Crystal  Symmetry  Case  Method  Volume [Å³/atom]
CrCo7  P4/mmm, tetragonal  -  MACE-MPA-0 (machine-learned potential)  10.9
RuPd2NiSi4  Pm, monoclinic  -0.5% [010] uniaxial strain  PET-MAD-S 1.6 (machine-learned potential)  13.6